compound, symmetry, functional, wavenumber of the lowest-lying optical phonon at the Brillouin zone centre (negative if imaginary) [cm^-1]
In6PAs2Sb3, Cm, MACE-MPA-0 (machine-learned potential), 13.77